FeMg3S8 (R-3), -4.5% biaxial strain in the (11-20) plane, other dimensions held; DFT (PBEsol) (remark: doubtful: the gap is so narrow that the bands may be inverted); average electron effective mass 1.63 m0